r2SCAN gives BaCaPdSi3 [Fmmm] a distance between nearest silicon atoms of 2.31 Å, a minimum palladium–silicon bond distance d_min of 2.42 Å, a minimum calcium–palladium bond distance d_min of 3.30 Å and a minimum barium–palladium bond distance d_min of 3.36 Å.

r2SCAN gives Sn₄Au₃U₃ [I4̄3d, #220] a minimum gold–tin bond distance d_min of 2.81 Å and a minimum uranium–gold bond distance d_min of 3.06 Å.

r2SCAN gives In₂Ru₃La₁₂ [I4/mmm, #139] a minimum lanthanum–ruthenium bond distance d_min of 2.97 Å and a minimum lanthanum–indium bond distance d_min of 3.28 Å.

r2SCAN+rVV10 gives PuLaNBr₃ [C2/m, #12] a minimum plutonium–nitrogen bond distance d_min of 2.25 Å, a minimum lanthanum–nitrogen bond distance d_min of 2.48 Å, a minimum plutonium–bromine bond distance d_min of 2.99 Å and a minimum lanthanum–bromine bond distance d_min of 3.02 Å.

r2SCAN+U predicts that Ni₃FeSn₂P₆O₂₄ [R3, #146] has a minimum phosphorus–oxygen bond distance d_min of 1.49 Å, a minimum iron–oxygen bond distance d_min of 1.89 Å, a minimum nickel–oxygen bond distance d_min of 1.94 Å and a minimum tin–oxygen bond distance d_min of 2.08 Å.

r2SCAN predicts that InPtLiO₄ [Imma, #74] has a minimum lithium–oxygen bond distance d_min of 1.94 Å, a minimum platinum–oxygen bond distance d_min of 2.03 Å and a minimum indium–oxygen bond distance d_min of 2.16 Å.

r2SCAN gives ZnAu₂SrSi [I4̄m2, #119] a minimum gold–silicon bond distance d_min of 2.54 Å, a minimum gold–zinc bond distance d_min of 2.54 Å and a minimum strontium–zinc bond distance d_min of 3.44 Å.

r2SCAN predicts that Ta₃UCs₂O₁₂ [R3̄m, #166] has a minimum tantalum–oxygen bond distance d_min of 1.96 Å, a minimum uranium–oxygen bond distance d_min of 2.06 Å and a minimum cesium–oxygen bond distance d_min of 3.27 Å.

r2SCAN predicts that Ni₁₂YB₆ [Cmc2₁, #36] has a minimum nickel–boron bond distance d_min of 1.97 Å and a minimum yttrium–boron bond distance d_min of 2.96 Å.

r2SCAN predicts that TiNbAlC [P-6m2] has a minimum titanium–carbon bond distance d_min of 2.10 Å, a minimum niobium–carbon bond distance d_min of 2.19 Å, a minimum niobium–aluminum bond distance d_min of 2.87 Å and a minimum titanium–aluminum bond distance d_min of 2.87 Å.

r2SCAN gives Sn₂AuLa₈ [C2/m, #12] a minimum lanthanum–gold bond distance d_min of 3.12 Å and a minimum lanthanum–tin bond distance d_min of 3.31 Å.

r2SCAN+rVV10 gives PuHg₃Te₂F₆ [C2/m, #12] a minimum plutonium–fluorine bond distance d_min of 2.19 Å and a minimum mercury–tellurium bond distance d_min of 2.66 Å.

r2SCAN gives Zr₃Dy₄O₁₂ [P1̄, #2] a minimum zirconium–oxygen bond distance d_min of 2.06 Å and a minimum dysprosium–oxygen bond distance d_min of 2.22 Å.

r2SCAN gives SnSc₂Sb [Cmcm, #63] a minimum scandium–antimony bond distance d_min of 2.85 Å and a minimum scandium–tin bond distance d_min of 2.97 Å.

r2SCAN predicts that CuRh₂Nb [P4/mmm, #123] has a minimum niobium–rhodium bond distance d_min of 2.67 Å and a minimum rhodium–copper bond distance d_min of 2.67 Å.

r2SCAN+rVV10 predicts that Ba₆AsSe₃S₂ [C2/m, #12] has a minimum barium–sulfur bond distance d_min of 3.21 Å, a minimum barium–selenium bond distance d_min of 3.23 Å and a minimum barium–arsenic bond distance d_min of 3.32 Å.

r2SCAN gives Pd₂TiMg [P4/mmm, #123] a minimum titanium–palladium bond distance d_min of 2.68 Å and a minimum magnesium–palladium bond distance d_min of 2.83 Å.

r2SCAN predicts that RhNa₂O₃ [C2/m, #12] has a minimum rhodium–oxygen bond distance d_min of 2.02 Å and a minimum sodium–oxygen bond distance d_min of 2.24 Å.

r2SCAN predicts that CdPt₅Sb [P4/mmm, #123] has a minimum platinum–antimony bond distance d_min of 2.68 Å and a minimum platinum–cadmium bond distance d_min of 2.82 Å.

r2SCAN+rVV10 predicts that AgPuTeSe [C2/m] has a minimum silver–tellurium bond distance d_min of 2.85 Å and a minimum plutonium–selenium bond distance d_min of 2.86 Å.

r2SCAN predicts that YNiAu [C2/m] has a distance between nearest nickel atoms of 2.29 Å, a minimum nickel–gold bond distance d_min of 2.57 Å and a minimum yttrium–nickel bond distance d_min of 2.86 Å.

r2SCAN+rVV10 predicts that (H₃O)₄(SO₄)₂·9H₂O [Cm, #8] has a minimum hydrogen–oxygen bond distance d_min of 0.97 Å and a minimum sulfur–oxygen bond distance d_min of 1.47 Å.

r2SCAN gives Y6NiIn2 [P-62m] a minimum yttrium–nickel bond distance d_min of 2.80 Å and a minimum yttrium–indium bond distance d_min of 3.26 Å.

r2SCAN predicts that Ag₂Se₂O₇ [P2₁/c, #14] has a minimum selenium–oxygen bond distance d_min of 1.63 Å and a minimum silver–oxygen bond distance d_min of 2.37 Å.

r2SCAN+rVV10 gives VK₂Se₃ [P1̄, #2] a minimum vanadium–selenium bond distance d_min of 2.27 Å and a minimum potassium–selenium bond distance d_min of 3.28 Å.

r2SCAN predicts that CuTi4S8 [F-43m] has a minimum copper–sulfur bond distance d_min of 2.24 Å and a minimum titanium–sulfur bond distance d_min of 2.41 Å.

r2SCAN predicts that Al₁₀Fe₂Sr [Cmcm, #63] has a minimum iron–aluminum bond distance d_min of 2.54 Å, a distance between nearest aluminum atoms of 2.57 Å and a minimum strontium–aluminum bond distance d_min of 3.17 Å.

r2SCAN+U gives NpCs₂I₂Br₄ [I4/mmm, #139] a minimum neptunium–bromine bond distance d_min of 2.76 Å, a minimum neptunium–iodine bond distance d_min of 3.01 Å and a minimum cesium–iodine bond distance d_min of 4.07 Å.

r2SCAN predicts that AuMnAsO [P4/nmm, #129] has a minimum manganese–oxygen bond distance d_min of 2.05 Å and a minimum gold–arsenic bond distance d_min of 2.58 Å.

r2SCAN+U+rVV10 gives V₂NaCl₈ [C2/m, #12] a minimum vanadium–chlorine bond distance d_min of 2.16 Å and a minimum sodium–chlorine bond distance d_min of 2.76 Å.

r2SCAN predicts that Ga₃Au₄CuSr₂ [P4̄m2, #115] has a minimum gold–gallium bond distance d_min of 2.56 Å, a minimum copper–gold bond distance d_min of 2.60 Å and a minimum strontium–copper bond distance d_min of 3.39 Å.

r2SCAN+U predicts that Ni₂CuCaBa₂F₁₄ [Cc, #9] has a minimum nickel–fluorine bond distance d_min of 1.77 Å, a minimum copper–fluorine bond distance d_min of 1.87 Å, a minimum calcium–fluorine bond distance d_min of 2.26 Å and a minimum barium–fluorine bond distance d_min of 2.59 Å.